Calculated properties

Q: What does dielectric-dependent r2SCAN hybrid on r2SCAN geometries give for Ni interstitial at the Si-core 90° basal Shockley partial dislocation in SiC [P6_3mc, no. 186] (4H polytype, Burgers vector 1/3⟨1-100⟩, line along ⟨11-20⟩, glide plane (0001), core structure: glide set, with the double-period reconstruction, one defect per 12.3 Å of line) (remark: the same calculation in r2SCAN missed its lab check in Si)?
A: The binding energy to the dislocation (positive if they attract, charge 0) is 1.47 eV.

Q: What does scalar-relativistic LDA give for a free pair of neutral nitrogen and chromium atoms (lowest state found, classical two-body scattering using the repulsive portion of V(R), COM collision energy) (remark: not checked against measurements)?
A: The momentum-transfer cross section (at 100 eV) is 1.85 Å², the momentum-transfer cross section (at 300 eV) is 1.12 Å², the momentum-transfer cross section (at 1000 eV) is 0.532 Å² and the momentum-transfer cross section (at 3000 eV) is 0.218 Å².

Task: estimate the ωB97X-D3(BJ) result for gaseous HfCl2(OH)2 (name: dichlorodihydroxohafnium).
Answer: zero-point energy 0.738 eV, lowest harmonic wavenumber 97 cm-1 and highest harmonic wavenumber 4025 cm-1

Task: estimate the r2SCAN+rVV10 result for a gain peak (mostly the symmetric Ge-H stretch of GeH3 bonded to Si) in the infrared difference spectrum (after less before, reacting groups only, field normal to the surface, 20 cm-1 line width) of the step Ge2H6(g) → GeH3* + GeH3* (at neighbouring atoms of two dimers in one row (bare Si and bare Ge)) on Si(001)-2×1 with adsorbed H on all spectator sites (cell area 2.4 nm²) (remark: the product may have lower forms).
Answer: harmonic wavenumber 2123 cm-1

Task: estimate the RPBE//r2SCAN+rVV10 result for the reaction Fe* + 2 Cl* + H2(g) → Fe vacancy + FeHCl(g) + HCl(g) at a top Fe atom (originally bonded to 5 Cl) on FeCl2(10-14) (1.50 nm² surface cell) (remark: r2SCAN+rVV10 missed its lab check on which materials etch; includes a rearrangement of the surface; its electronic state is in doubt; the vacancy's form may be peculiar to r2SCAN+rVV10).
Answer: overall reaction energy per atom removed 1.85 eV

Q: What does scalar-relativistic CCSD(T) give for a free pair of neutral zirconium and lutetium atoms (unrestricted formalism, lowest electronic state obtained) (remark: less sure, as one determinant describes the pair poorly; unlike r2SCAN's)?
A: The net number of unpaired spins (2.2 Å apart) is 1.

Q: What does HSE06-D3(BJ)//r2SCAN+rVV10 with a ωB97M-V cluster correction give for the etch step (*N)2SnF2 + HCl(g) → (*N)SnClF2 + *NH (HCl breaking the Sn-N back bond; once the site has reacted with 1 HF; Sn in place of the reacting Si atom; the site also has a dative bond to *NH2) on β-phase Si3N4 (0001) surface functionalized with NH2 at 6.0 groups/nm² and NH at 6.0 groups/nm² (1.50 nm² surface cell) (remark: not checked against measurements; a lower adsorbed state, with the proton already passed, may exist; a proton is already shared or passed in the adsorbed state)?
A: The adsorption energy before reaction (negative if bound) is -0.91 eV.

Task: estimate the r²SCAN result for a Ga atom (bonded to 4 O; 3.85 Å from the defect) at an O vacancy holding one H (charge +1; as H on metal; the missing O was bonded to 3 In; nearest metals In at 2.1 Å, In at 2.2 Å, In at 2.6 Å, Zn at 3.3 Å and Zn at 3.5 Å) in non-crystalline In–Ga–Zn oxide with [In]:[Ga]:[Zn] = 3:1:2 (remark: such values missed their lab check; a learned potential made the glass).
Answer: quadrupole coupling C_Q of ⁷¹Ga -8.8 MHz and field-gradient asymmetry η 0.85

Q: What does detailed balance with unit sticking on r2SCAN+rVV10//rev-vdW-DF2 give for CH2CHOH on the (111) surface of nickel (remark: the same calculation in rev-vdW-DF2 missed its lab check on binding energies)?
A: The log10 of the desorption rate constant in s⁻¹ (200 °C) is 4.2, the log10 of the desorption rate constant in s⁻¹ (300 °C) is 6.4 and the log10 of the desorption rate constant in s⁻¹ (400 °C) is 8.0.

Q: What does r2SCAN-D4//ωB97X-D3(BJ) give for the gas-phase dipolar dissociation e⁻ + Mo(CO)4(OH2) → Mo(CO)3(OH2)⁻ + CO⁺ + e⁻ (remark: not checked against measurements)?
A: The thermochemical threshold energy at 0 K is 14.49 eV.

Task: estimate the HSE06 (relaxed in HSE06) result for a peroxy linkage formed by self-trapped holes (charge state +2) in an amorphous oxide of In and Zn in the atomic ratio 1:3 (on atoms within a few Å of an O site at the top of the valence band, originally bonded to Zn at 1.96 Å, Zn at 2.03 Å, In at 2.17 Å, In at 2.18 Å) (remark: a learned potential made the glass; not checked against measurements, and a related check on crystals missed; one site in one model).
Answer: transition level below conduction band (+2/0) 1.26 eV and transition level above valence band (+2/0) 0.86 eV

Task: estimate the LAK on r2SCAN geometries result for an In atom (bonded to 5 O; to 6 O without the defect; 2.51 Å from the defect) at an O vacancy holding one H (charge +1; as H on metal; the missing O was bonded to 1 In, 1 Ga and 2 Zn; nearest metals Zn at 1.8 Å, Zn at 2.1 Å, In at 2.5 Å, Ga at 2.9 Å and Zn at 3.4 Å) in non-crystalline In–Ga–Zn oxide with [In]:[Ga]:[Zn] = 4:2:3 (remark: such values missed their lab check, which had only other elements; a learned potential made the glass; the sign means little, as η is near 1).
Answer: quadrupole coupling C_Q of ¹¹⁵In -165 MHz

Task: estimate the HSE06 + transition-state theory with a kT/h prefactor result for a regular Si-O bond near the interface of amorphous SiO2 on amorphous InGaZnO4 (model 2) (2.1 Å into the amorphous SiO2 from interface 1, total charge 0, reaction: Si-O + HCl → Si-Cl + H-O) (remark: one path at one site in one model; may include a change elsewhere in the stack; not checked against measurements).
Answer: log10 of the zero-point-corrected forward rate per second (at 125 °C) -7.2, log10 of the zero-point-corrected forward rate per second (at 400 °C) 1.3, log10 of the zero-point-corrected reverse rate per second (at 125 °C) 8.5 and log10 of the zero-point-corrected reverse rate per second (at 400 °C) 10.5

Q: What does transition-state theory on r2SCAN+rVV10 give for Cu/Cu(111), single adatom at an A-type step with alternating Cu and Ge edge atoms (remark: this method missed its lab check on barriers; the added element's arrangement is assumed; the prefactor is assumed, and may be tenfold off)?
A: The rate per path of descending the step by exchange (25 °C) is 3.7e+09 s⁻¹, the rate per path of descending the step by exchange (100 °C) is 1.3e+10 s⁻¹ and the rate per path of descending the step by exchange (250 °C) is 5.6e+10 s⁻¹.

Task: estimate the r2SCAN+rVV10 result for the reaction O-H* + Sn(NMe2)4 → O-Sn(NMe2)3* + HNMe2 (first ligand exchange) on hydroxylated m-HfO2(001) with 7.6 bridging OH groups per nm² (1.06 nm² surface cell).
Answer: length of the new Sn-O bond in the product 2.02 Å

Q: What does PBE0-D3(BJ)//ωB97X-D3(BJ) give for the gas-phase dissociative ionization e⁻ + AgCl(CNMe) → AgCl⁺ + CNMe + 2 e⁻ (CNMe: methyl isocyanide) (remark: not checked against measurements)?
A: The thermochemical threshold energy at 0 K is 11.60 eV.

Q: What does scalar-relativistic r2SCAN give for an isolated pair of neutral C and S atoms (lowest electronic state found, spin-unrestricted)?
A: The net number of unpaired spins (0.35 Å apart) is 2, the net number of unpaired spins (0.4 Å apart) is 2, the net number of unpaired spins (0.45 Å apart) is 2, the net number of unpaired spins (0.5 Å apart) is 2, the net number of unpaired spins (0.6 Å apart) is 2 and the net number of unpaired spins (0.7 Å apart) is 2.

Task: estimate the HSE06+rVV10 on r2SCAN+rVV10 geometries result for one Li atom on free-standing monolayer graphene with a single C vacancy at 4% biaxial stretching (remark: not checked against measurements).
Answer: barrier to pass through the sheet from where it lands 1.61 eV

Task: estimate the LDA result for antipolar orthorhombic Pbca HfO2 with a neodymium cation fraction of 18.8% and a compensating oxygen-vacancy concentration of 4.69% of O sites (fully relaxed Hf26Nd6O61 supercell, one special quasi-random structure) (remark: not checked against measurements; the polar phase is strongly distorted; the antipolar phase is strongly distorted).
Answer: energy relative to the polar Pca21 phase 0.6 meV per formula unit

Task: estimate the r2SCAN+rVV10 result for an isolated slab with 8 metal-atom layers built from bulk P42/nmc ZrO2 in the (100) orientation (planes indexed using lattice constants 3.6, 3.6, 5.2 Å, after adsorption of 1 H2O on each face of the 37 Å² cell) (remark: not checked against measurements; it may have no barrier to the lower form; sensitive to the arrangement of H; only metastable).
Answer: magnitude of the difference between its faces' vacuum levels 0.01 eV

Q: What does TASK on r2SCAN geometries give for SiGe (space group F-43m) doped with 7.3×10²⁰ cm⁻³ Sb occupying 3.12% of the Ge sublattice (ordered alloy supercell, periodic charge-neutral doping, pristine r2SCAN lattice constants, SOC not included) (remark: the same calculation in HSE06 missed its lab check)?
A: The computed change in the band gap (undoped host with as many electrons in jellium) is -0.025 eV, the optical effective mass (undoped host with as many electrons in jellium) is 0.352 m_e and the unscreened plasma energy (undoped host with as many electrons in jellium) is 1.69 eV.

Task: estimate the HSE06-D3(BJ) on r2SCAN+rVV10 geometries result for one H2 molecule on free-standing monolayer h-BN with a four-atom hole (one N and its three neighbours) whose 6 rim atoms each carry one H (transition-state structure for through-plane transport).
Answer: computed gap between the filled and empty levels at Γ (in a periodic sheet of 74 atoms) 5.62 eV

Task: estimate the LDA result for Ca/Hf co-substituted wurtzite GaN with cation-site fractions of 16.7% Ca and 16.7% Hf (zero external stress, random alloy modelled by one Ga32Ca8Hf8N48 SQS, no domain walls) (remark: not checked against measurements).
Answer: elastic constant C11 250 GPa, elastic constant C12 130 GPa, elastic constant C13 118 GPa, elastic constant C33 221 GPa and elastic constant C44 65 GPa

Task: estimate the scalar-relativistic LDA result for a free pair of neutral chlorine and gallium atoms (lowest state identified, atoms colliding head-on, vs. initial relative kinetic energy) (remark: not checked against measurements).
Answer: distance of closest approach (at 1000 eV) 0.504 Å and distance of closest approach (at 3000 eV) 0.334 Å